crystal & space group & system & theory & largest shift of a host atom [Å] \\
\hline
monoclinic Ge$_{10}$SiC & Cm, monoclinic & neutral interstitial Ge, simulation box of 36 atoms & r²SCAN & 0.865 \\